1. Y5PtTe4 (space group Fmmm), Lu substituting for Y (next to 6 Te), 1 in 15: SG4 density of electronic states g(E) within roughly 0.4 eV on either side of the Fermi level 0.591 states/eV per atom
2. SnSi7C2 (space group Cm): rSCAN density of electronic states g(E) within roughly 0.4 eV on either side of the Fermi level 0.054 states/eV per atom
3. Ag1 O4 P1 Zn1 (space group I-4, No. 82): PBEsol Hill shear modulus 17.57 GPa, aggregate Young's modulus Y (VRH) 49.17 GPa, C11 107.0 GPa, C12 65.87 GPa, C13 74.53 GPa, C33 90.30 GPa
4. Pt1 Y2 (space group Pnma, No. 62): HSE06 calculated VBM–CBM gap 0.00 eV